r²SCAN+rVV10 predicts that a full inhibitor layer of bis(dimethylamino)dimethylsilane (bound by SiMe2(NMe2)2 → SiC4H12N* + C2H6N*) on TiN (100), bare (A = 1.78 nm², θ = 1.1 molecules nm⁻²) has a mean Si-N bond length to the surface of 1.73 angstrom, a mean N-Ti bond length to the surface of 2.36 angstrom, a mean Bader charge of the largest adsorbed fragment of a molecule of 0.75 e and a difference in cell dipole moment, inhibited minus uninhibited surface (positive if its positive end points outward) of 0.40 e Å.
HSE06 + Boltzmann transport with a constant mean free path gives tetragonal Mo$_2$N (geometry optimized at the r²SCAN level) (remark: the same calculation in r2SCAN missed its lab check; the lattice has imaginary phonons at 295 K in one or more functionals) a n$_H$(295 K) from the magnitude of the mean Hall coefficient of 4.57 ×10²² cm⁻³ and a μ$_{Hall}$/ℓ (T = 295 K, MFP ℓ in nm) of 1.61 cm²/Vs.
r²SCAN+rVV10 gives tricarbonyl(1,3-cyclohexadiene)ruthenium adsorbed on β-Si3N4(0001) with 6.0 F and 6.0 NH per nm² (coverage 0.67 per nm², intact) a Bader charge on the adsorbate (net, positive for electron loss) of 0.02 e and an E$_{vac}$(after adsorption) − E$_{vac}$(before adsorption) of -0.19 eV.
r2SCAN gives polar orthorhombic (Pca21) Hf0.5Zr0.5O2 with Al on 6.25% of the cation sites, Sc on 6.25% of the cation sites and compensating vacancies on 3.12% of the O sites (stress-free, one quasi-random Hf14Zr14Al2Sc2O62 cell, uniform polarization reversal through the tetragonal structure) (remark: the same calculation in r2SCAN+rVV10 missed its lab check; a more distorted form of the stress-free polar phase is lower; probably an upper bound; real films switch at far lower fields) a theoretical intrinsic coercivity from the steepest slope of the polarization-reversal path, forward of 14.2 MV/cm and an ideal coercive field from the steepest point of the switching energy profile, backward of 9.2 MV/cm.
PBEsol ΔSCF on r²SCAN+rVV10 geometries predicts that a surface O atom (bonded to Si, and to Ru of the adsorbate; accepting an H bond from O; 0.4 Å below the adsorbate-free surface's top heavy atom) beside the adsorbed product of the step O-Ru(C5H5)* + N2H4 → O-Ru(NHNH2)* + CpH (earlier: RuCp2 binds at O-H and loses Cp as CpH) on silanol-terminated SiO$_2$ (α-cristobalite, (101) face) with 4.9 single ≡Si–OH sites per nm² (areal coverage of 0.61 per square nanometer) (remark: its lab check passed, but had no case like this; the product may have lower forms) has an O 1s BE (vs. E$_{vac}$ of the adsorbate-free surface, one-point calibration to experiment) of 536.13 eV and an O 1s core-level shift with respect to the substrate line of -1.81 eV.
optB88-vdW//rev-vdW-DF2 gives Ru(dmpd)2 adsorbed on Ru(0001) precovered with 7.5 NH per nm² (1.59 nm² cell, dmpd: 2,4-dimethylpentadienyl) (remark: the same calculation in rev-vdW-DF2 missed its lab check on clean surfaces; it binds differently on the clean surface) a shift in adsorption energy vs. the clean surface (positive if weaker) of 0.64 eV.
r²SCAN+rVV10 predicts that the band of the symmetric Hf-O stretch of OH bonded to two Hf (mixed with the symmetric Hf-O stretch of O bonded to two Hf; skeletal bend at Hf bonded to two Cl and three O; one mode per cell) at the reacting site before the step (O)2HfCl2* + H2O → (O)2HfCl(OH)* + HCl (earlier: HfCl4 binds at O-H and loses Cl as HCl, then the grafted group loses Cl as HCl to another O-H) on hydroxylated ($\bar{1}$11)-oriented monoclinic HfO$_2$ surface with 2.3 × 10¹⁴ terminal and 2.3 × 10¹⁴ bridging OH per cm² (computational cell 1.3 nm² in area) (remark: such values missed their lab check in r2SCAN+rVV10; less sure, as it couples to atoms that were held) has a vibrational frequency in the harmonic approximation of 475 cm^-1 and a harmonic frequency with H replaced by D of 470 cm^-1.
rev-vdW-DF2 gives CH$_3$Cl on the (321) surface of molybdenum a ZPE change on adsorption of 0.01 eV, a Bader charge on the adsorbate (net) of -0.10 e, a work function shift on adsorption at 1 adsorbate per 1.11 nm² of -0.67 eV and a highest-frequency harmonic mode of the adsorbate of 3105 cm^-1.